DFT results

Q: What does DFT (r2SCAN) give for rhombohedral RhIrPd₂ (space group R3m)?
A: The volume is 14.4 Å³ per atom.

Q: What does DFT (r2SCAN) give for orthorhombic Zr₃CoSi₂ (space group Pnma)?
A: The volume is 17.8 Å³ per atom.

Task: estimate the DFT (r2SCAN) result for orthorhombic SrCo₅As₃ (space group Cmcm).
Answer: volume 15.1 Å³ per atom

Task: estimate the DFT (r2SCAN) result for tetragonal Ni₄As (space group I4/m).
Answer: volume 11.0 Å³ per atom